DFT results

ZrNbMoCu (space group F-43m)
functional: MACE-MPA-0 (machine-learned potential)
energy of formation: 0.02 eV per atom

BeZnS₂ (space group Cm)
functional: WC
remark: doubtful: it includes the strain energy of another functional's geometry
energy of formation: -0.95 eV per atom

Si₃P₄ (space group P31c)
functional: r²SCAN
energy of formation: -0.04 eV per atom

NiCuSb₂ (space group P-3m1)
functional: GGA-PBEsol
energy of formation: -0.18 eV per atom

GeCu (space group P6₃/mmc)
functional: vdW-DF3-opt2
remark: doubtful: it includes the strain energy of another functional's geometry
energy of formation: 0.06 eV per atom

Mg6TeS4Se (space group Cm)
functional: r²SCAN
energy of formation: -1.52 eV per atom

Ga₂B₂N₃As (space group Cm)
functional: GGA-PBEsol
energy of formation: -0.29 eV per atom

Be₂RuH₆ (space group Fm-3m)
functional: RPA@r2SCAN
energy of formation: 0.19 eV per atom

NaIn3P2Te2 (space group P-4m2)
functional: HSE
energy of formation: -0.50 eV per atom

Zn₂SnGeN₄ (space group I-4)
functional: DFT-LDA
energy of formation: -0.41 eV per atom

L21 TiCu₂Al
functional: vdW-DF3-opt2
energy of formation: -0.33 eV per atom

Hf₃TaN₄ (space group P4/mmm)
functional: mBEEF
energy of formation: -1.56 eV per atom

Ta₅V₃W₂Ru₂ (space group I4mm)
functional: r²SCAN
energy of formation: -0.21 eV per atom

In₂Ga₃Sb₅ (space group I-4m2)
functional: SevenNet-l3i5 (machine-learned potential)
energy of formation: -0.12 eV per atom

TaW2MoN4 (space group Pmm2)
functional: SCAN
energy of formation: -0.49 eV per atom

Ca₂BiI (space group R-3m)
functional: PBEsol+D3
remark: doubtful: it includes the strain energy of another functional's geometry
energy of formation: -1.31 eV per atom

zinc-blende gallium phosphide
functional: DFT-LDA
energy of formation: -0.39 eV per atom
experimental value: formation enthalpy -102.5 kJ/mol (zincblende, 300 K)

YRhTe (space group F-43m)
functional: r²SCAN
energy of formation: -1.26 eV per atom

Mo₄CuPt₃ (space group Amm2)
functional: r2SCAN+SOC
energy of formation: -0.19 eV per atom

In₂Al₃P₂As₃ (space group R3m)
functional: GGA-PBEsol
energy of formation: -0.34 eV per atom

CuAg₇S₄ (space group Cm)
functional: rVV10
energy of formation: -0.04 eV per atom

MgNb₂B₆ (space group P6/mmm)
functional: BEEF-vdW
energy of formation: -0.59 eV per atom

TiPtGe (space group P-6m2)
functional: TPSS
energy of formation: -0.79 eV per atom

CoSnPb (space group Ima2)
functional: GGA-PBEsol
energy of formation: 0.09 eV per atom